First-principles data

formula & case & method & average C-Cu distance in the surface bonds [Å] & average N-Cu distance in the surface bonds [Å] & mean charge of a molecule's largest adsorbed fragment from Bader analysis [e] & difference in cell dipole moment, inhibited minus uninhibited surface (positive if its positive end points outward) [e Å] \\
\hline
Cu(111) (clean surface) & inhibitor layer of p-toluidine (bound by toluidine → C7H8N* + ½ H2), A = 1.48 nm², θ = 0.7 molecules nm⁻² & r2SCAN+rVV10 & 2.31 & 2.01 & -0.46 & 0.63 \\